DFT results

compound	symmetry	case	theory	remark	surface energy γ [J/m2]
TaW4Mo4(100) surface	I4/mmm, #139	d_slab = 4.7 Å	PBEsol	-	4.1
Sn6S2SeTe3(010) surface	C2/m, #12	d_slab = 12.9 Å	HISS	doubtful: it includes the strain energy of another functional's geometry	0.1
rosiaite-type MnSb2O6(11-20) surface	-	d_slab = 7.8 Å	SevenNet-l3i5 (machine-learned potential)	-	1.2
Y2SnC(10-10) surface	P63/mmc, #194	d_slab = 9.3 Å	HSE06	doubtful: it includes the strain energy of another functional's geometry	1.4
Y2Sc2CSb2(100) surface	I4/mmm, #139	d_slab = 4.4 Å	PET-MAD-S 1.6 (machine-learned potential)	-	1.2
Nb5Cr4Fe(110) surface	P4/mmm, #123	d_slab = 6.5 Å	r2SCAN+rVV10	doubtful: it includes the strain energy of another functional's geometry	2.6
ScGaO3(001) surface	C2/c, #15	d_slab = 5.3 Å	PBEsol	-	1.3
LaRhIn2(001) surface	Cmcm, #63	d_slab = 4.0 Å	MACE-MPA-0 (machine-learned potential)	-	1.0
CaNbRh2(110) surface	P4/mmm, #123	d_slab = 8.9 Å	rev-vdW-DF2	doubtful: it includes the strain energy of another functional's geometry	1.5
InAl2NP2(100) surface	Imm2, #44	d_slab = 5.6 Å	PBEsol	-	1.1
SrAu6Si(11-20) surface	R-3m, #166	d_slab = 10.1 Å	BEEF-vdW	doubtful: it includes the strain energy of another functional's geometry	0.7
Sc6Te2Se	C2/m	(010) surface, 5.7 Å film	HSE06	doubtful: it includes the strain energy of another functional's geometry	1.1